Calculated properties

Within GLLB-SC, Ge3Si3N8 [C2] (on the lattice of Sn3Si3N8) is found to have an effective mass of electrons of 0.25 m₀.
AgCuGeS3 [Cm] (-2.25% (001) biaxial strain) was studied in r2SCAN meta-GGA, where its mean atomic volume equals 19.9 Å³ per atom.